formula & method & result \\
\hline
ruthenium (11-23) grain boundary in its second configuration with the tight site vacant & PET-MAD (a learned potential) & segregation energy per defect -2.15 eV; grain boundary energy 1.86 J/m2; excess volume per unit area 0.277 angstrom \\
Σ19(116) grain boundary in Cu, second form, with C in hole 3 and C for its roomy atom and its tight atom taken out & r2SCAN meta-GGA & segregation energy per defect -1.27 eV; grain boundary energy -0.24 J/m2; excess volume per unit area 0.687 angstrom; specific grain boundary resistance 0.3759 fΩ m² \\
a (11-22) grain boundary in Ru with C in hole 1 & r2SCAN (on a learned potential's structure, coarse mesh) & segregation energy per defect -0.955 eV; grain boundary energy 0.144 J/m2 \\
Cu Σ5(210) GB + V_Cu (loose site, ×2 cell) & r2SCAN meta-GGA & segregation energy per defect 0.136 eV; grain boundary energy 1.74 J/m2; excess volume per unit area 0.700 angstrom; specific grain boundary resistance 0.2963 fΩ m² \\
Σ19(331) boundary in copper with sulfur replacing the host atom at the spacious site in a cell enlarged 2-fold & r2SCAN meta-GGA & segregation energy per defect -0.741 eV; grain boundary energy 0.49 J/m2; excess volume per unit area 0.760 angstrom; specific grain boundary resistance 0.6577 fΩ m² \\
Σ3(111) molybdenum grain boundary with sulfur segregated to interstitial site 1 & PET-MAD (a learned potential) & segregation energy per defect -1.89 eV; excess volume per unit area 0.723 angstrom \\
a Σ19(331) grain boundary in Ir, second form, with its tight atom taken out & PET-MAD (a learned potential) & segregation energy per defect -1.77 eV; grain boundary energy 1.33 J/m2; excess volume per unit area 0.314 angstrom \\
Σ3(111) molybdenum grain boundary containing an open-site vacancy & PET-MAD (a learned potential) & segregation energy per defect -2.64 eV; excess volume per unit area 0.201 angstrom \\
Σ3(112) molybdenum grain boundary with oxygen segregated to interstitial site 1 & r2SCAN meta-GGA & segregation energy per defect -1.80 eV; grain boundary energy -1.72 J/m2; excess volume per unit area 0.585 angstrom; specific grain boundary resistance 1.208 fΩ m² \\
second configuration of the Mo Σ7(123) GB with C segregated to interstitial site 3 & PET-MAD (a learned potential) & segregation energy per defect -1.48 eV; excess volume per unit area 0.350 angstrom \\
a (10-15) grain boundary in Ru with O in hole 1 and O for its roomy atom and O for its tight atom & PET-MAD (a learned potential) & segregation energy per defect -1.66 eV; grain boundary energy -0.704 J/m2; excess volume per unit area 0.918 angstrom \\